crystal & system & method & remark & Ir 4f7/2 binding energy (referenced to the Fermi level, calibrated to one measured line) [eV] & Ir 4f7/2 BE shift from the substrate signal [eV] \\
\hline
p(2×2)-O/Ir(111) (0.25 ML, fcc hollow) & surface Ir atom (bonded to 9 Ir, and to Ti and I of the adsorbate; 1.2 Å below the adsorbate-free surface's top heavy atom; one of 2 alike) beside intact adsorbed TiI4, coverage 0.98 per nm² & PBEsol ΔSCF on r²SCAN+rVV10 geometries & its lab check passed, but had no case like this; at best metastable, as a reacted form is lower; a bond of the surface opens & 60.42 & -0.39 \\